Computed values

We ran DFT (PBE) on the (11-20) surface plane of hexagonal zinc sulfide (3.8 Å film) and found that its avg. NN distance r<sub>NN</sub> is 2.266 Å, its slab thickness between the outermost nuclei is 2.178 Å and its shortest interatomic distance d<sub>min</sub> is 2.266 Å.
We ran DFT (PBEsol) on the (11-20) surface of Zr2CN (space group R-3m) (8.2 Å film) and found that its avg. NN distance r<sub>NN</sub> is 2.202 Å, its slab thickness between the outermost nuclei is 6.472 Å and its shortest interatomic distance d<sub>min</sub> is 2.156 Å.
We ran PBE+D3(BJ) on a 2D form of monoclinic VNbAs<sub>2</sub>Br<sub>2</sub> (space group Cm) (1 layer) and found that its avg. NN distance r<sub>NN</sub> is 2.538 Å, its distance between the outermost atomic planes is 3.411 Å, its a-axis length is 3.396 Å and its cell length b is 5.860 Å.
When the (100) surface of D023 TiAl3 (space group I4/mmm) (9.7 Å film) is calculated with DFT (PBE), the avg. NN distance r<sub>NN</sub> is 2.750 Å, the slab thickness between the outermost nuclei is 8.160 Å and the shortest interatomic distance d<sub>min</sub> is 2.692 Å.